amorphous In-Zn oxide (In:Zn = 5:1), In atom (bonded to 5 O; 3.89 Å from the defect) at an O vacancy (charge +2; the missing O was bonded to 2 In and 1 Zn; nearest metals Zn at 2.3 Å, In at 2.3 Å, In at 2.5 Å, Zn at 3.0 Å and Zn at 3.1 Å) by HSE06 on r2SCAN geometries (remark: such values missed their lab check, which had only other elements; a learned potential made the glass) -> quadrupole coupling constant C_Q of ¹¹⁵In 286 MHz
amorphous ternary oxide containing indium and gallium in a mole ratio of 2 to 1, In atom (bonded to 6 O; 3.16 Å from the defect) at interstitial H (charge -1; as H on metal; nearest metals In at 1.9 Å, In at 1.9 Å, Ga at 2.6 Å, In at 3.2 Å and Ga at 3.3 Å) by DFT-r2SCAN (remark: such values missed their lab check, which had only other elements; a learned potential made the glass; usually not the lowest form at this charge; includes a lasting rearrangement of the glass) -> quadrupole coupling constant C_Q of ¹¹⁵In 137 MHz, electric field gradient asymmetry parameter 0.67
amorphous 5:1:3 indium-gallium-zinc oxide, In atom (bonded to 5 O; 3.71 Å from the defect) at an O vacancy holding one H (charge -1; as H on metal; the missing O was bonded to 2 In and 2 Zn; nearest metals In at 1.6 Å, In at 2.0 Å, Zn at 2.1 Å, Zn at 3.2 Å and Zn at 3.5 Å) by HSE06 on r2SCAN geometries (remark: such values missed their lab check, which had only other elements; a learned potential made the glass; metals trap two of the electrons, and in HSE06 such forms are almost never as stable as charge +1; the sign means little, as η is near 1) -> quadrupole coupling constant C_Q of ¹¹⁵In 90 MHz
amorphous In-Ga oxide (In:Ga = 1:2), In atom (bonded to 6 O at 2.07 to 2.50 Å), defect-free, quenched sample 3 by LAK on r2SCAN geometries (remark: such values missed their lab check, which had only other elements; a learned potential made the glass) -> quadrupole coupling constant C_Q of ¹¹⁵In -260 MHz
amorphous 3:2:1 indium-gallium-zinc oxide, In atom (bonded to 5 O and 1 H; to 6 O without the defect; 2.02 Å from the defect) at an O vacancy holding one H (charge +1; as H on metal; the missing O was bonded to 1 In, 1 Ga and 1 Zn; nearest metals Ga at 1.8 Å, In at 2.1 Å, Zn at 2.3 Å, Ga at 3.1 Å and In at 3.7 Å) by LAK on r2SCAN geometries (remark: such values missed their lab check, which had only other elements; a learned potential made the glass) -> quadrupole coupling constant C_Q of ¹¹⁵In 182 MHz
amorphous 10:1:1 indium-gallium-zinc oxide, In atom (bonded to 5 O; 3.58 Å from the defect) at an O vacancy (charge +2; the missing O was bonded to 2 In and 1 Zn; nearest metals Zn at 2.2 Å, In at 2.3 Å, In at 2.9 Å, Ga at 3.0 Å and In at 3.6 Å) by LAK on r2SCAN geometries (remark: such values missed their lab check, which had only other elements; a learned potential made the glass) -> quadrupole coupling constant C_Q of ¹¹⁵In -165 MHz
amorphous In-Ga-Zn oxide (In:Ga:Zn = 3:1:1), In atom (bonded to 6 O at 2.11 to 2.47 Å), defect-free, quenched sample 6 by r2SCAN with semicore states (remark: such values missed their lab check, which had only other elements; a learned potential made the glass; the sign means little, as η is near 1) -> quadrupole coupling constant C_Q of ¹¹⁵In 199 MHz
amorphous In-Ga-Zn oxide (In:Ga:Zn = 4:1:1), In atom (bonded to 6 O at 2.08 to 2.35 Å), defect-free, quenched sample 5 by r2SCAN with semicore states (remark: such values missed their lab check, which had only other elements; a learned potential made the glass) -> quadrupole coupling constant C_Q of ¹¹⁵In 153 MHz
amorphous ternary oxide containing indium and gallium in a mole ratio of 1 to 1, In atom (bonded to 6 O; 3.97 Å from the defect) at an O vacancy with one H 3.7 Å away (charge -1; as H on metal; the missing O was bonded to 1 In and 2 Ga; the metals nearest to the vacant site are In at 1.5 Å, In at 2.0 Å, In at 2.4 Å, In at 3.3 Å and Ga at 3.3 Å) by HSE06 on r2SCAN geometries (remark: such values missed their lab check, which had only other elements; a learned potential made the glass; it may ionize in a larger cell; metals trap two of the electrons, and in HSE06 such forms are almost never as stable as charge +1) -> quadrupole coupling constant C_Q of ¹¹⁵In 223 MHz
amorphous ternary oxide containing indium and zinc in a mole ratio of 1 to 1, In atom (bonded to 6 O; 3.76 Å from the defect) at an O vacancy with one H 4.6 Å away (charge -1; as H on metal; the missing O was bonded to 3 In and 1 Zn; the metals nearest to the vacant site are In at 1.7 Å, In at 2.3 Å, In at 2.5 Å, In at 2.5 Å and Zn at 3.5 Å) by HSE06 on r2SCAN geometries (remark: such values missed their lab check, which had only other elements; a learned potential made the glass; it may ionize in a larger cell; metals trap two of the electrons, and in HSE06 such forms are almost never as stable as charge +1) -> quadrupole coupling constant C_Q of ¹¹⁵In 248 MHz
amorphous 3:1:2 indium-gallium-zinc oxide, In atom (with a share of the trapped electrons; neighbours O at 2.28, 2.30, 2.30 and 2.45 Å; nearest metal Zn at 3.21 Å; 1.8 Å from the defect) at an O vacancy with one H 2.1 Å away (charge -1; as H on metal; the missing O was bonded to 3 In; the metals nearest to the vacant site are In at 1.8 Å, In at 2.1 Å, In at 2.5 Å, In at 3.7 Å and In at 3.7 Å) by LAK on r2SCAN geometries (remark: such values missed their lab check, which had only other elements; a learned potential made the glass; the structure isn't a minimum in HSE06; it may ionize in a larger cell; metals trap two of the electrons, and in HSE06 such forms are almost never as stable as charge +1) -> quadrupole coupling constant C_Q of ¹¹⁵In -215 MHz, electric field gradient asymmetry parameter 0.74
amorphous ternary oxide containing indium and zinc in a mole ratio of 1 to 5, In atom (bonded to 5 O at 2.06 to 2.26 Å), quenched structure 4, no defects by LAK on r2SCAN geometries (remark: such values missed their lab check, which had only other elements; a learned potential made the glass) -> quadrupole coupling constant C_Q of ¹¹⁵In 117 MHz